Compound; System; Theory; Remark; Maximum Xe penetration depth (measured from the highest target atom, negative above it) [Å]; Distance of closest approach between the projectile and any Pt atom [Å]; Maximum Pt recoil energy in the slab [eV]
clean Pt(111); one impact of a neutral 4 eV Xe atom, projectile launched 45° from the normal, aimed to miss one top-layer platinum atom by 1.30 Å and another by 0.93 Å, 0 K substrate; r²SCAN molecular dynamics; one trajectory, not a mean; -1.96; 2.34; 0.61